Calculated properties

PBEsol on HSE06 geometries predicts that Ga substituting for Sn neighboring Zn substituting for Sn (GaSn–ZnSn) in rutile SnO2 (space group P4_2/mnm) (charge -2, spin 1/2, about Cs symmetry, nucleus: Sn with 6 O at 1.99 to 2.14 Å, 2.14 Å from the atom with the most spin) (remark: the isotropic part lacks core polarization) has a Fermi contact term of the ¹¹⁹Sn hyperfine interaction of 208 MHz and an axial component b of the tin-119 hyperfine tensor (A∥ = A_iso + 2b) of 5.97 MHz.